Simulation summary

Calculations on VI3 (vanadium triiodide) (space group P-1) with r²SCAN+U+rVV10 yield a ΔH_f of -0.58 eV atom⁻¹. Experiment gives VI3 (phase not stated) a formation enthalpy of -67 kcal/mol (298 K).
With HSE06, we obtain for Tl4BiO2F3 (space group P4/nmm) a calculated VBM–CBM gap of 1.76 eV.
With r²SCAN+rVV10, we obtain for MnCrSe2 (space group Pmc21) (remark: the magnetic order is undecided) a magnetic moment per atom of 0.25 μB per atom.
Calculations on LiFe2Pd4Cu (space group R-3m) with r2SCAN yield a mass per unit volume of 9.37 g/cm³, an energy relative to the most stable decomposition products of 11 meV per atom, a cohesive energy (E_coh) of 4.11 eV atom⁻¹ and a density of states at the Fermi level of 0.61 per eV per atom.
With r2SCAN, we obtain for Mn2Nb(CN)8 (space group P422) a ΔH_f of 0.15 eV atom⁻¹.
Calculations on CrTaSiO6 (space group P42nm) with r²SCAN+U yield a magnetic moment per atom of 0.00 μB per atom.
Calculations on Na3N (sodium nitride) (space group Pm-3m) with mBJ yield a calculated Tran–Blaha modified Becke–Johnson (TB-mBJ) electronic band gap of 0.00 eV.
Calculations on NaMnO4 (sodium permanganate) (space group P3121) with PBE yield a ΔH_f of -1.46 eV atom⁻¹.
With r²SCAN+U with independent particles and HSE06's gap, we obtain for CuFeCl4 (space group C2/c) (gap: HSE06, wavelength: 589, thickness: 500) an electronic contribution to the relative permittivity at the independent-particle level of 4.75.
With HSE06, we obtain for K3Lu(O2)3 (space group P-62m) a calculated minimum direct energy gap of 4.29 eV, a mass per unit volume of 3.33 g/cm³ and an energy relative to the most stable decomposition products of 253 meV per atom.
Calculations on Cs2NaBi3 (space group P63/mmc) with r²SCAN+rVV10 yield a magnetic moment per atom of 0.00 μB per atom.
With r2SCAN, we obtain for LiCeIrSi2 (space group P4/nmm) a mass per unit volume of 7.38 g/cm³, an energy relative to the most stable decomposition products of -7 meV per atom, a cohesive energy (E_coh) of 5.25 eV atom⁻¹ and a density of states at the Fermi level of 0.41 per eV per atom.
With PBE0, we obtain for GdScWO6 (space group P321) a calculated minimum direct energy gap of 5.60 eV and a mass per unit volume of 6.97 g/cm³.
With PBE, we obtain for cubic Laves phase ZrMn2 (no spin) a volume of 14.3 A^3/atom.
With an optimally tuned hybrid (PBE-based, with a spin-orbit correction), we obtain for InSn2I4Cl (space group Fmm2) an offset of the lowest direct gap above the band gap, calculated with the optimally tuned hybrid of 0.23 eV.
Calculations on Co2Ni4B3 (space group I4/mcm) (no spin) with r2SCAN yield a ΔH_f of -0.19 eV atom⁻¹.
Calculations on Cs4Ni3IrO8 (space group Amm2) (double counting: following, kelvin: 600) with PBEsol+DMFT at 600 K yield a share of the density of states projected onto magnetic ions at the poorer gap edge in dynamical mean-field theory (0 if there is no gap or a wide band sets it) of 0.0 %.
Calculations on KLiHfF6 (space group P4/nmm) with r2SCAN yield a mass per unit volume of 4.19 g/cm³, an energy relative to the most stable decomposition products of 24 meV per atom and a cohesive energy (E_coh) of 5.25 eV atom⁻¹.
With r2SCAN, we obtain for KCu4S3 (space group P63/mmc) a volume of 17.4 A^3/atom.
Calculations on Cs2SrCaCl6 (space group Fm-3m) with HSE06 yield a calculated minimum direct energy gap of 6.61 eV.
With HSEsol, we obtain for CsCdAs (space group P63/mmc) a calculated minimum direct energy gap of 0.50 eV, a mass per unit volume of 5.23 g/cm³ and an energy relative to the most stable decomposition products of 43 meV per atom.
Calculations on CuFeVS4 (space group P-42c) with a study of an altermagnet's splitting in HSE06 (with r²SCAN's k-mesh correction) (remark: from a coarse k-mesh) yield a HSE06-calculated average altermagnetic (AM) splitting of opposite-spin bands of 0.102 eV.
Calculations on RbGe3As3 (space group Cmc21) with r2SCAN yield a mass per unit volume of 4.50 g/cm³, an energy relative to the most stable decomposition products of -23 meV per atom and a cohesive energy (E_coh) of 3.26 eV atom⁻¹.
Calculations on Zr3SnH (space group Pm-3m) with r2SCAN yield a magnetic moment per atom of 0.00 μB per atom.